Calculated properties

Within r²SCAN, Sc2Hf3N4 (P-3m1) is found to have a formation energy from the elements of -1.90 eV atom⁻¹. Within PET-OMat-S (machine-learned potential), rhombohedral VTa2C2 (R-3m) is found to have a formation energy from the elements of -0.58 eV atom⁻¹. tetragonal Cd2GeS4 (I-4) was studied in LDA, where its formation energy from the elements equals -0.57 eV atom⁻¹. rhombohedral VCuN2 (R-3m) was studied in GGA-PBEsol, where its formation energy from the elements equals -0.20 eV atom⁻¹.